DFT results

compound  space group  theory  result
CoNi₂MnB₂  Cm  PET-OMat-S (machine-learned potential)  shear modulus (Hill average) 92.99 GPa; Young's modulus (Hill average) 244.2 GPa; Poisson's ratio (Hill average) 0.313; longitudinal speed of sound in a polycrystal 6.619 km/s; transverse speed of sound in a polycrystal 3.451 km/s; elastic Debye temperature 553.4 K
ordered In₀.₅Al₀.₅N  P3m1  optB88-vdW  shear modulus (Hill average) 75.30 GPa; Young's modulus (Hill average) 193.5 GPa; elastic constant C11 249.3 GPa; elastic constant C12 98.08 GPa; elastic constant C13 83.68 GPa
Ca4Cu2PbBi  R-3m  PET-OMAD-S (machine-learned potential)  shear modulus (Hill average) 20.81 GPa; Young's modulus (Hill average) 53.19 GPa; elastic constant C11 71.25 GPa; elastic constant C12 28.51 GPa; elastic constant C13 25.28 GPa; elastic constant C33 60.44 GPa
ordered HfS₁.₅Se₀.₅  P3m1  PET-OMat-S+D3(BJ) (machine-learned potential)  shear modulus (Hill average) 28.85 GPa; Young's modulus (Hill average) 70.37 GPa; elastic constant C11 135.1 GPa; elastic constant C12 29.52 GPa; elastic constant C13 11.36 GPa; elastic constant C33 50.25 GPa